DFT results

Crystal; Symmetry; System; Method; Remark; Density of states within about 0.2 eV of the Fermi level [states/eV per atom]
Si3C(11-20) surface; R3m, No. 160; 9.9 Å thick; PBEsol; doubtful; 0.336